First-principles data

scheelite-type yttrium phosphate; r²SCAN; crystal density 4.70 g cm⁻³; ΔE vs. competing phases 67 meV per atom; E_coh per atom 6.38 eV/atom [experimental value: YPO4 (xenotime (zircon type), I41/amd): density = 4.307 g/cm³ (299 K, X-ray diffraction)]
MnCr2As2 (Imm2); r²SCAN+rVV10; net magnetic moment μ 0.00 Bohr magnetons per atom
Sn3O5Te (P-1); r²SCAN+rVV10; enthalpy of formation -1.63 eV/atom
ThCu6O8 (Fm-3m); r²SCAN; enthalpy of formation -1.34 eV/atom
Cu2TiO6Se (P-1); r²SCAN+rVV10; calculated smallest direct band-gap energy Eg,dir 0.92 eV
Sc4C3 (I-43d); LAK; crystal density 3.78 g cm⁻³
Au3V2P3 (C2/m); r²SCAN+rVV10; net magnetic moment μ 0.00 Bohr magnetons per atom
Fe8Nb3Zr (I-42d); r²SCAN+DMFT at 600 K with a fixed double counting, paramagnetic; paramagnetic DMFT band gap 0.0 eV; maximum instantaneous local moment along a single axis (DMFT) 1.96 μB; largest long-lived local moment along one axis in paramagnetic DMFT 0.73 μB